| Compound | Space group | System | Theory | Remark | Result |
|---|---|---|---|---|---|
| tetragonal MgZnTe2(110) surface | #122 | 6.7 Å film | r²SCAN | - | electron affinity 3.38 eV |
| monoclinic Sr2HfPbO6 | #14 | - | SevenNet-0+D3(BJ) (machine-learned potential) | - | incompressibility 132 GPa |
| tetragonal SrCuO2 | - | rhenium at the strontium position, 1 in 8 | LDA | doubtful: it includes the strain energy of another functional's geometry | substitution energy 4.60 eV |
| ThOs2 | Fd-3m | Pt substituting for Os, 1 in 16 | GGA-PBEsol | - | N(E) within ~0.4 eV of E_F 0.961 states/eV per atom |
| tetragonal Sr4Zn(001) surface | #87 | 8.0 Å film | r²SCAN | - | γ_surf 0.53 J/m^2 |
| Ta2WMo2 | Fmm2 | neutral Mo vacancy (8-fold site), 35-atom cell | BEEF-vdW | - | N(E) within ~0.4 eV of E_F 0.715 states/eV per atom |
| tetragonal CrAu3 | #139 | neutral gold antisite on the chromium site, 32-atom cell | r²SCAN | - | N(E) within ~0.4 eV of E_F 0.285 states/eV per atom; spin polarisation in the vicinity of the Fermi level -0.26 %; total spin moment m_s of the cell 4.744 Bohr magnetons; maximum local spin moment 3.971 Bohr magnetons |
| orthorhombic Ti2GaGe3(110) surface | #38 | 7.7 Å film | OFR2 | doubtful: it includes the strain energy of another functional's geometry | γ_surf 1.38 J/m^2 |